Computed values

Q: What does r2SCAN+rVV10 give for fcc Rh?
A: The shear modulus is 170 GPa and the Young's modulus is 428 GPa.
In the lab, it shows a shear modulus of 147 GPa (fcc, 298 K, annealed) and a Young's modulus of 373 GPa (fcc).

Q: What does r2SCAN give for hexagonal B1 Be1 Zr1 (P6₃/mmc)?
A: The shear modulus is 159 GPa and the Young's modulus is 367 GPa.